First-principles data

Formula & Space group & Case & Method & ²⁷Al C_Q [MHz] & net unpaired spin inside the atomic Voronoi polyhedron [electrons] \\
\hline
w-AlN & - & nearest-neighbor V_N–C_N pair, charge +3, spin 1/2, about Cs symmetry, nucleus: Al with 4 N at 1.88 to 1.92 Å, 4.82 Å from the atom with the most spin, mean of 2 alike & PBEsol on HSE06 geometries & 2.43 & 0.007 \\
alpha-Al2O3 & R-3c & Mg on Al's site next to interstitial H, charge +2, spin 1, about C1 symmetry, nucleus: Al with 6 O at 1.83 to 2.01 Å, 1.99 Å from the atom with the most spin & r²SCAN on HSE06 geometries & 5.11 & -0.011 \\